Computed values

EuMg(CO3)2 in R-3c by r2SCAN meta-GGA (remark: the magnetic order is undecided) => total magnetic moment per atom 0.70 Bohr magnetons per atom
Tl2SeO3 in Cm by r2SCAN+rVV10 => total magnetic moment per atom 0.00 Bohr magnetons per atom
PtI2 in C2/m by r2SCAN+rVV10 => total magnetic moment per atom 0.00 Bohr magnetons per atom
cubic perovskite CsCaF3 in Pm-3m by r2SCAN+rVV10 => total magnetic moment per atom 0.00 Bohr magnetons per atom
intermetallic BaZnAl in P-6m2, No. 187 by r2SCAN meta-GGA => total magnetic moment per atom 0.06 Bohr magnetons per atom
intermetallic UOs<sub>2</sub>Ga<sub>2</sub> in Fddd, No. 70 by DFT (PBE) => total magnetic moment per atom 0.00 Bohr magnetons per atom
Tl<sub>2</sub>SiS<sub>3</sub> in P-1, No. 2 by DFT (PBE) => total magnetic moment per atom 0.00 Bohr magnetons per atom
cesium lithium chromium chloride (Cs<sub>2</sub>LiCrCl<sub>6</sub>) in P-3m1, No. 164 by r2SCAN+rVV10 => total magnetic moment per atom 0.00 Bohr magnetons per atom
rubidium thallium indium telluride (RbTlIn<sub>2</sub>Te<sub>4</sub>) in I422, No. 97 by HSEsol => total magnetic moment per atom 0.00 Bohr magnetons per atom
Na<sub>2</sub>V<sub>2</sub>P<sub>2</sub>O in I4/mmm, No. 139 by r2SCAN+rVV10 => total magnetic moment per atom 0.00 Bohr magnetons per atom
intermetallic Re<sub>3</sub>Ru<sub>2</sub>Be in P-62m, No. 189 by r2SCAN meta-GGA => total magnetic moment per atom 0.00 Bohr magnetons per atom
double perovskite Ba<sub>2</sub>LuRuO<sub>6</sub> by HSE06 hybrid DFT => total magnetic moment per atom 0.00 Bohr magnetons per atom
full-Heusler LiPd<sub>2</sub>Ge by r2SCAN meta-GGA => total magnetic moment per atom 0.00 Bohr magnetons per atom
HgZn3Te4 in P-4m2 by r2SCAN meta-GGA => total magnetic moment per atom 0.00 Bohr magnetons per atom
sodium barium oxide (Na<sub>9</sub>Ba<sub>4</sub>O) in R3, No. 146 by DFT (PBEsol) => total magnetic moment per atom 0.00 Bohr magnetons per atom
Na2Mn5Cl12 in Pm by r2SCAN+U+rVV10 (remark: the magnetic order is undecided) => total magnetic moment per atom 1.32 Bohr magnetons per atom
NaOsSiO<sub>5</sub> in C2/c, No. 15 by r2SCAN meta-GGA => total magnetic moment per atom 0.00 Bohr magnetons per atom
magnesium manganese oxide (MgMn<sub>4</sub>O<sub>8</sub>) in Cm, No. 8 by r2SCAN+U => total magnetic moment per atom 1.08 Bohr magnetons per atom
NaClF<sub>4</sub> in C2/m, No. 12 by r2SCAN meta-GGA => total magnetic moment per atom 0.00 Bohr magnetons per atom
LaSc2O4 in Cmcm by DFT (PBE) => total magnetic moment per atom 0.00 Bohr magnetons per atom
bismuth chromium telluride (BiCr<sub>2</sub>Te<sub>4</sub>) in P2/m, No. 10 by r2SCAN meta-GGA => total magnetic moment per atom 1.00 Bohr magnetons per atom
iron tin antimonide (Fe<sub>3</sub>SnSb<sub>2</sub>) in Cmmm, No. 65 by DFT (PBEsol) => total magnetic moment per atom 0.00 Bohr magnetons per atom
yttrium titanium germanide (YTiGe) in P4/nmm, No. 129 by r2SCAN+rVV10 => total magnetic moment per atom 0.16 Bohr magnetons per atom
manganese cobalt palladium arsenide (Mn<sub>3</sub>CoPd<sub>2</sub>As<sub>3</sub>) in Amm2, No. 38 by r2SCAN meta-GGA => total magnetic moment per atom 1.23 Bohr magnetons per atom